Within PET-MAD-S 1.6+D3(BJ) (machine-learned potential), SnGe3 (P-6m2) is found to have an E_form of 0.05 eV/atom.
Within revPBE, MgSiNSb (P3m1, trigonal) is found to have an E_form of -0.32 eV/atom.
Sn5SSe4 (R-3m, rhombohedral) was studied in PBE, where its E_form equals -0.43 eV/atom.
WTiO5 (Pm, monoclinic) was studied in PBE, where its E_form equals -2.42 eV/atom.
NbZrTi2O8 (Imm2) was studied in SevenNet-0 (machine-learned potential), where its E_form equals -2.97 eV/atom.
MoW2NbC4 (Pmm2) was studied in PBE, where its E_form equals -0.20 eV/atom.
Within PBEsol, InNiCo (P3m1, trigonal) is found to have an E_form of 0.10 eV/atom.
NiCu3O3 (R-3c, rhombohedral) was studied in PBE+U, where its E_form equals -0.62 eV/atom.
CoRu2 (P-62m, hexagonal) was studied in vdW-DF (remark: doubtful: it includes the strain energy of another functional's geometry), where its E_form equals 0.18 eV/atom.
Al2CuAg (P3m1, trigonal) was studied in MACE-MPA-0 (machine-learned potential), where its E_form equals -0.02 eV/atom.
CoNiSi2 (P4/mmm, tetragonal) was studied in BLYP (remark: doubtful: it includes the strain energy of another functional's geometry), where its E_form equals 0.06 eV/atom.
Al3Ga5As8 (P3m1, trigonal) (ordered P3m1 structure with 38% unlike-atom pairs) was studied in PBE, where its E_form equals -0.39 eV/atom.
SnZrSr2O6 (I4/m, tetragonal) was studied in TPSS (remark: doubtful: it includes the strain energy of another functional's geometry), where its E_form equals -2.88 eV/atom.
ZnGaCu (Pmmm, orthorhombic) was studied in PET-OMAD-S (machine-learned potential), where its E_form equals -0.01 eV/atom.
Within PBEsol, CrBaSb2 (I4/mmm, tetragonal) is found to have an E_form of -0.39 eV/atom.
Sn3Cd2MgO6 (P3m1, trigonal) was studied in PBE, where its E_form equals -1.17 eV/atom.
Al12MoWTi2 (P4/mmm, tetragonal) was studied in PET-OMat-S (machine-learned potential), where its E_form equals -0.31 eV/atom.
Within LDA, ZnCdS2 (R3m, rhombohedral) is found to have an E_form of -0.77 eV/atom.
Within PBEsol, lanthanum disulfide (P4/nmm, tetragonal) is found to have an E_form of -1.86 eV/atom. When LaS2 (phase not stated) is measured, the formation enthalpy is -145 kcal/mol (298 K).
Within PBEsol, AlInSc3N5 (Cm, monoclinic) (remark: doubtful: it includes the strain energy of another functional's geometry) is found to have an E_form of -1.67 eV/atom.
Pb4SSeTe2 (Pm) was studied in LDA (remark: doubtful: it includes the strain energy of another functional's geometry), where its E_form equals -0.42 eV/atom.
Tl3EuSb2As (P6_3/mmc, hexagonal) was studied in PBE+U, where its E_form equals -0.15 eV/atom.
MnGeCl6 (R3, rhombohedral) was studied in LDA (remark: doubtful: it includes the strain energy of another functional's geometry), where its E_form equals -1.00 eV/atom.
Within PBEsol, Ga2MgAgGe2 (P3m1, trigonal) is found to have an E_form of 0.05 eV/atom.